First-principles data

a Ge dangling bond (backed by three Ge) near the interface of SiO2 on Ge(001), 1.1 Å into the Ge from interface 2, total charge +1, reaction: Ge-H + H in a bond of the channel → bare Ge + H2 by HISS + transition-state theory with a kT/h prefactor (remark: one path at one site in one model; not checked against measurements) → log10(k<sub>f</sub>/s⁻¹) with zero-point energy correction at 125 °C 0.4, log10(k<sub>f</sub>/s⁻¹) with zero-point energy correction at 400 °C 5.7
Si dangling bond with one Ge, one O and one Si neighbour near the interface of HfO<sub>2</sub>/SiO<sub>2</sub> on (001)-oriented Si<sub>0.5</sub>Ge<sub>0.5</sub> strained to Si, 0.7 Å into the Si0.5Ge0.5 from interface 1, the upper (001) face of Si0.5Ge0.5 against SiO2, total charge 0, reaction: Si• + NH3 → Si-NH2 + H by HISS + transition-state theory with a kT/h prefactor (remark: one path at one site in one model; the molecule starts bonded to another atom; the released atom ends up bonded, not free; more than one step, with one saddle converged; not checked against measurements) → log10(k<sub>f</sub>/s⁻¹) with zero-point energy correction at 125 °C -22.6, log10(k<sub>f</sub>/s⁻¹) with zero-point energy correction at 400 °C -7.9
near-interface V_O for SiO<sub>2</sub> on the polar c-plane faces of 4H-SiC, 3.1 Å into the amorphous SiO2 from interface 1, the Si face, (0001), of 4H-SiC against SiO2, total charge +1, reaction: Si-H-Si → Si-Si + H on a nearby anion by HISS + transition-state theory with a kT/h prefactor (remark: one path at one site in one model; not checked against measurements) → log10(k<sub>f</sub>/s⁻¹) with zero-point energy correction at 125 °C -19.2, log10(k<sub>f</sub>/s⁻¹) with zero-point energy correction at 400 °C -5.8, log10 k<sub>r</sub> (s⁻¹, ZPE-corrected, T = 125 °C) -14.9, log10 k<sub>r</sub> (s⁻¹, ZPE-corrected, T = 400 °C) -3.3
O-vacancy defect near the interface of an amorphous HfO<sub>2</sub> film on amorphous SiO<sub>2</sub>, 1.4 Å into the amorphous SiO2 from interface 2, total charge +1, reaction: H in the O vacancy → the vacancy + H on a nearby anion by HISS + transition-state theory with a kT/h prefactor (remark: one path at one site in one model; an end point may not be fully relaxed; may include a change elsewhere in the stack; more than one step, with one saddle converged; the reactants have a lower arrangement; not checked against measurements) → log10(k<sub>f</sub>/s⁻¹) with zero-point energy correction at 125 °C -29.9, log10(k<sub>f</sub>/s⁻¹) with zero-point energy correction at 400 °C -12.2